Formula	Space group	Case	Theory	Remark	Result
HfNb$_{2}$IrO$_{8}$	Cmmm	-	HSE06	doubtful: it includes the strain energy of another functional's geometry	formation enthalpy -2.47 eV per atom
tetragonal SrHfO3	I4/mcm	Ag substituting for Sr, 1 in 6	PBEsol	-	net spin magnetic moment per cell 0.998 Bohr magnetons; largest local magnetic moment (spin contribution) 0.176 Bohr magnetons
FeCo$_{6}$NiPd	Cm	-	r2SCAN	-	crystal density 9.300 g cm⁻³; avg. NN distance r$_{NN}$ 2.439 angstrom; a-axis length 13.00 angstrom; unit cell dimension b 2.548 angstrom; cell length c 7.492 angstrom; angle β between the conventional lattice vectors a and c 124.2 deg
RuPdGa$_{2}$	-	(110)-oriented film, approx. thickness 9 Å, Al instead of the outermost Ga	r2SCAN	-	E$_{vac}$ − E$_{F}$ 4.86 eV
Ba$_{3}$AlSn$_{2}$O$_{9}$	P$\bar{3}$m1	neutral H interstitial (H$_\text{i}$), 30-atom host supercell	PBEsol	-	mean density of states in a window of roughly ±0.4 eV centred on E$_{F}$ 0.427 states/eV per atom
Ca$_{6}$Mg$_{2}$N	Fm$\bar{3}$m	(1 1 1) surface, 17.7 Å slab	r2SCAN	-	calculated energy band gap 0.00 eV
Bi$_{2}$SSeI$_{2}$	-	I-site Te (TeI) (site 2 of 2) in a sheet, site fraction 1/12	SevenNet-0 (machine-learned potential)	-	ΔE$_{sub}$ 0.78 eV
InYAl$_{2}$N$_{4}$	P3m1	neutral Y-site vacancy (VY), biaxial ε$_{∥}$ = +3%, (0001) plane in the ordered lattice's basis, cell size 32 atoms, μ$_{i}$ at pure-element values	OFR2	doubtful: it includes the strain energy of another functional's geometry	E$_{form}$ 9.07 eV